Mn<sub>2</sub>Co<sub>4</sub>SiGe (P4/mmm, No. 123) | RPA@PBEsol (remark: doubtful: it includes the strain energy of another functional's geometry) | MnCo<sub>2</sub>Si–MnCo<sub>2</sub>Ge mixing energy (Fm-3m endmembers as reference) -5.881 meV per atom